compound	symmetry	system	functional	remark	result	lab value
ordered Ge₀.₅Si₀.₅O₂	P2₁2₁2	-	DFT-PBE	-	average volume per atom 9 Å³/atom	-
Sr₄PtAu₃As₄	P6₃/mmc	neutral Srᵢ center, 24-atom cell, μi = μi(pure element)	DFT (LDA)	doubtful: it includes the strain energy of another functional's geometry	formation energy E_f 1.4 eV	-
α-tin(II) oxide	-	two-dimensional structure, 3L	PBE+D3(BJ)	-	cleavage energy 0.6 J/m²	-
ordered Cd₀.₅Zn₀.₅S	R3m	(11-20)-oriented surface, 7.9 Å thin film	DFT-PBEsol	-	mean nearest-neighbor separation 2.347 Å; geometric slab thickness excluding atomic radii 6.693 Å; shortest nearest-neighbor distance 2.243 Å	-
SnSi₅C₆	P31m	-	SevenNet-l3i5 (machine-learned potential)	-	lowest optical phonon frequency at Γ (imaginary shown as negative) 175.7 1/cm	-
In₅GaTe₅Se	-	two-dimensional structure	DFT-PBEsol	-	formation energy per atom -0.3 eV atom⁻¹	-
HfSnSe4	I41/a	(001) surface, 10.3 Å film	DFT-PBE	-	surface energy per unit area 0.3 J/m²	-
TaMo₄	I4/m	-	PET-OMAD-S (machine-learned potential)	-	formation energy per atom -0.1 eV atom⁻¹	-
Ag₉GaSn₂	P-3m1	-	DFT-r2SCAN	-	electronic density of states near the Fermi level (within about 0.4 eV) 0.306 states/eV per atom; maximum zone-centre phonon frequency ω_max of the modelled cell 151.2 1/cm; energy of mixing ΔE_mix (reference states: Ag₃Ga and Ag₃Sn, both in space group Pm-3m) 9.688 meV per atom	-
ordered Sn₀.₅Ge₁.₅SiN₄	Pm	Al_Ge center (site 1 of 3), doped with 16.7% aluminum	DFT-HSE06	-	calculated energy gap between occupied and unoccupied states 0.000 eV; maximum local spin moment 0.275 μ_B	-
CoNiSi₄	P4/mmm	neutral Hᵢ center, 24-atom cell, μi = μi(pure element)	SevenNet-0 (machine-learned potential)	-	formation energy E_f 0.7 eV	-
Li2TaNbO6	R3	neutral Ta vacancy, 40-atom cell	DFT-PBE	-	mean radial shift ⟨Δr⟩ of the defect's first neighbours (negative if inward) 0.306 Å; maximum atomic displacement in the host lattice 0.682 Å	-
ordered Zr₀.₂₅Ti₀.₇₅O₂	Cm	neutral Va_O center (site 7 of 8), periodic cell with 36 atoms	DFT-PBEsol	-	mean radial shift ⟨Δr⟩ of the defect's first neighbours (negative if inward) 0.059 Å; maximum atomic displacement in the host lattice 0.225 Å	-
copper monoiodide (CuI)	P4/nmm	two-dimensional structure, layer count 1	DFT (LDA)	-	electron affinity χ 2.3 eV	CuI (F-43m): electron affinity = 2.1 eV
ordered Sn₀.₃₇₅Si₀.₁₂₅Ge₀.₅	P-43m	Sb_Si center, on 1 of 4 sublattice sites	PET-OMat-S (machine-learned potential)	-	substitutional energy 0.1 eV	-
ordered In₀.₇₅Ga₀.₂₅Te₀.₅Se₀.₅	P3m1	Sb_Se center (next to 3 Ga), on 1 of 8 sublattice sites	DFT-HSE06	doubtful: the step to a band edge, which was taken from another method's bands, may not hold here	calculated energy gap between occupied and unoccupied states 0.000 eV	-
Heusler Ru₂FeSn	-	-	MACE-MPA-0 (machine-learned potential)	-	formation energy per atom 0.0 eV atom⁻¹	-
Y₃Hf₃CoHg₂	Amm2	neutral Y_Hg center, periodic cell with 27 atoms	DFT-PBEsol	-	mean radial shift ⟨Δr⟩ of the defect's first neighbours (negative if inward) 0.031 Å; maximum atomic displacement in the host lattice 0.172 Å	-
ordered ScAl₀.₅In₀.₅O₃	Cm	-	DFT-PBE	-	formation energy per atom -2.8 eV atom⁻¹	-
Ba₂TiNbS₆	P-3m1	-	DFT-PBEsol	-	formation energy per atom -1.7 eV atom⁻¹	-
MgSn₂GeO₄	Pm	two-dimensional structure, 2L	r²SCAN+rVV10	doubtful	electron affinity χ 2.6 eV	-
ordered BiOBr₀.₇₅Cl₀.₂₅	I4mm	-	PBE+D3(BJ)	-	electron effective mass m* 0.41 m0	-
half-Heusler TaFeSb	-	(110)-oriented surface, 14.7 Å thin film	MACE-MPA-0 (machine-learned potential)	-	surface energy per unit area 1.6 J/m²	-
ordered Sn₀.₅Ge₀.₅Se₀.₅Te₀.₅	Cm	(010)-oriented surface, 8.4 Å thin film	DFT-PBEsol	-	ionization potential (IP) 4.5 eV	-
TaMoSe₄	C2/m	-	PBE+D3(BJ)	-	average volume per atom 20 Å³/atom	-
GeSiCSn	Pm	neutral Si vacancy (next to 4 Ge), 24-atom cell	vdW-DF-cx	-	electronic density of states near the Fermi level (within about 0.4 eV) 0.146 states/eV per atom	-
gamma-tin difluoride	-	(001)-oriented surface, 8.2 Å thin film	DFT (LDA)	-	calculated energy band gap 3.7 eV	-
PdPt₃	Pm-3m	(111)-oriented surface, 4.6 Å thin film	DFT-PBE	-	surface energy per unit area 1.5 J/m²	-
3R-AgRhO₂	-	(11-20)-oriented surface, 9.3 Å thin film	MACE-MPA-0 (machine-learned potential)	-	surface energy per unit area 1.1 J/m²	-
CsCl-type ZrRu	-	(110)-oriented surface, 4.6 Å thin film	DFT-PBEsol	-	electronic density of states near the Fermi level (within about 0.2 eV) 0.690 states/eV per atom	-
Li₂FeNiO₄	I-4m2	neutral Va_Li center (site 1 of 2), periodic cell with 32 atoms	DFT-r2SCAN	-	maximum local spin moment 3.024 μ_B	-
CdPtF₆	R-3	In_Cd center, on 1 of 4 sublattice sites	DFT-PBE	-	calculated largest Eg near the Fermi energy 1.046 eV; calculated energy gap between occupied and unoccupied states 0.000 eV	-